First-principles data

monoclinic Al$_{3}$InS$_{4}$ (space group Pm, No. 6)
functional: DFT-PBEsol
remark: doubtful: the cell and its end members may not have kept one structure
E$_{mix}$ (ref. InS and AlS, both Pnnm): 2.969 meV atom⁻¹